| compound | case | theory | remark | smallest bonded Ru–O distance [Å] | largest bonded Ru–O distance [Å] | d(Ru–Al_surf) [Å] | height above the topmost non-hydrogen atom of the adsorbate-free surface [Å] |
|---|---|---|---|---|---|---|---|
| bare Al(111) | Ru atom (in O3Ru; bonded to 3 O, and to Al of the surface) of reacted RuO4 (split into O3Ru (on Al) and O (on Al)), coverage 0.91 per nm² | r2SCAN+rVV10 | other products may be lower | 1.69 | 2.03 | 2.34 | 1.9 |